Calculated properties

crystal & system & theory & remark & net growth per cycle (GPC) of Si at 400 °C [atoms/nm²] & net growth per cycle (GPC) of Ti at 400 °C [atoms/nm²] \\
\hline
thermal ALD of TiSi2 on Si/Ti-terminated C54-TiSi2(131) (axes a < b < c) from TiCpCl3, then SiH4 & doses: 10 Pa for 2 s then 100 Pa for 10 s, with 5 s purges & a mean-field microkinetic model on RPBE//rev-vdW-DF2 (worse than guessing on published processes) & this model missed its lab check; the model has no sink for the precursor's carbon, so any that stays limits growth; saturation is unsure, as dense layers rebuild the surface; no growth of TiSi2, with solid C favoured; that may be false, as this functional puts deposition too far uphill & 0.00 & 0.00 \\